compound  symmetry  system  functional  lowest zone-center optical phonon frequency (negative if imaginary) [1/cm]
NiO (nickel(II) oxide)  P42/mmc, tetragonal  +2% uniaxial strain along [100], other dimensions held  r²SCAN  221.1